ωB97M-V/SMD//B3LYP-D4 predicts that IM2 (aqueous Si–N cleavage by HF$_2$⁻, SiF$_3$-NHCH$_3$ cluster model of SiCN) (3 further explicit waters, etchant at 1 mol/L, associative path; at this point: adduct) has a Wiberg bond index of the Si–N bond to the leaving group of 0.48, a partial charge on the central Si from IAO population analysis of 2.07 e and an IAO atomic charge on the departing N atom of -0.65 e.
LAK ΔSCF on r²SCAN geometries predicts that an In atom (neighbours O at 2.15, 2.28, 2.29, 2.29 and 2.35 Å; H at 1.73 Å; nearest metal Ga at 3.16 Å; 1.73 Å from the defect) at interstitial H (charge -1; as H on metal; nearest metals In at 1.7 Å, Ga at 2.4 Å, Ga at 2.9 Å, In at 2.9 Å and In at 3.2 Å) in amorphous 3:1:1 indium-gallium-zinc oxide (remark: not checked against measurements; a learned potential made the glass; usually not the lowest form at this charge; without the cell's charged background, about 0.2 eV higher per unit of positive charge) has an In 3d core-level binding energy shift relative to the In average in the defect-free film of -0.26 eV.